First-principles data

formula, symmetry, method, remark, theoretical bandgap [eV]
Cs2SBr4, I4/mmm, r2SCAN+rVV10, -, 2.08
ReCdBa2O6, Fm-3m, HSE06 hybrid DFT, -, 1.38
C16H16FNO3, P21, HSE06 hybrid DFT, -, 3.44
InMnO3, P-1, HSE06 hybrid DFT, -, 3.11
CsKBiO3, C2/c, HSE06 hybrid DFT, -, 0.00
NpSbS, P4/nmm, HSE06 hybrid DFT, -, 0.00
RaCeO3, Imma, HSE06 hybrid DFT, -, 4.09
InZnDy, P63/mmc, r2SCAN meta-GGA, 4f levels left out, 0.00
Ga3Co4Zr2, Cmce, r2SCAN meta-GGA, -, 0.00
Ra3OsO7, P4/mbm, HSE06 hybrid DFT, -, 0.95
GaInPt2Mg4, P-6m2, r2SCAN meta-GGA, -, 0.00
CsSrTiF6, Imma, HSE06 hybrid DFT, -, 3.24